First-principles data

When a C atom (bonded to H and 2 C; C-C 1.39 to 1.40 Å; one of 2 alike) of gaseous benzenethiol (PhSH) (molecule in isolation) is calculated with r2SCAN ΔSCF on r2SCAN+rVV10 geometries, the C 1s XPS binding energy on the vacuum scale with single-line experimental calibration is 290.24 eV, the XPS chemical shift of C 1s vs. C bonded to 4 H in CH4(g) is -0.60 eV, the initial-state term of ΔE_B(C 1s) relative to C attached to 4 H in CH4 gas is 0.93 eV and the C 1s final-state shift (screening part only) vs. C bonded to 4 H in CH4(g) is -1.53 eV.

When a C atom (bonded to 2 F and C, and to 2 Mo of the surface) of intact adsorbed hexafluorobutadiene on pristine molybdenum (110) substrate (adsorption density 0.89 nm⁻²) is calculated with RPBE ΔSCF on r2SCAN+rVV10 geometries (remark: its lab check passed, but had no case like this; at best metastable, as a reacted form is lower), the binding energy E_b of the carbon 1s level with respect to the Fermi energy after calibration to one experimental line is 287.72 eV.

When a C atom (bonded to 3 C and Ru; one of 2 alike) of intact adsorbed Ru(EtCp)2 on Ru(0001)-(2×2) with 0.25 ML of O in hcp sites (adsorption density 0.99 nm⁻²) is calculated with RPBE ΔSCF on r2SCAN+rVV10 geometries (remark: its lab check passed, but had no case like this; the hole is probably overscreened in this small cell), the binding energy E_b of the carbon 1s level with respect to the Fermi energy after calibration to one experimental line is 284.78 eV.

When a C atom (in C7H12HfNO; bonded to 3 H and N; one of 2 alike) of the adsorbed product of the step O-Hf(C5H5)(NMe2)2* + H2O → O-Hf(C5H5)(NMe2)(OH)* + HNMe2 (earlier: HfCp(NMe2)3 binds at O-H and loses NMe2 as HNMe2) on α-cristobalite SiO2(101) with 4.9 single silanols per nm² (coverage 0.61 per nm²) is calculated with HSE06 ΔSCF on r2SCAN+rVV10 geometries (remark: its lab check passed, but had no case like this; the product may have lower forms), the E_B(C 1s) (adsorbate-free surface E_vac = 0, calibrated to one experimental line) is 291.05 eV.

When a C atom (bonded to H and 2 C, and to Ir of the surface; one of 3 alike) of intact adsorbed pyridine on pristine iridium (111) substrate (adsorption density 0.98 nm⁻²) is calculated with PBEsol ΔSCF on r2SCAN+rVV10 geometries (remark: its lab check passed, but had no case like this), the binding energy E_b of the carbon 1s level with respect to the Fermi energy after calibration to one experimental line is 284.35 eV.

When a C atom (bonded to 2 H, O and C) of intact adsorbed EtOH on bare (0001) surface of α-Al2O3 (adsorption density 0.73 nm⁻²) is calculated with PBEsol ΔSCF on r2SCAN+rVV10 geometries, the E_B(C 1s) (adsorbate-free surface E_vac = 0, calibrated to one experimental line) is 292.51 eV.

We ran HSE06 ΔSCF on r2SCAN+rVV10 geometries on a C atom (bonded to 2 H and C, and to Hf of the surface; one of 2 alike) of intact adsorbed C2H4 on bare monoclinic HfO2(-111) (coverage 0.76 per nm²) (remark: its lab check passed, but had no case like this) and found that its E_B(C 1s) (adsorbate-free surface E_vac = 0, calibrated to one experimental line) is 290.20 eV.

When a C atom (in CH3; bonded to 3 H, and to Si of the surface) of reacted InMe3 (split into C2H6In (on N) and CH3 (on Si)) on Si3N4 (amorphous, 4.3 NH2 + 4.3 NH per nm²) (adsorption density 0.86 nm⁻²) is calculated with r2SCAN ΔSCF on r2SCAN+rVV10 geometries (remark: its lab check passed, but had no case like this; one small patch, and a learned potential made the glass; the surface is metastable, as it has a lower form; other products may be lower), the E_B(C 1s) (adsorbate-free surface E_vac = 0, calibrated to one experimental line) is 288.27 eV.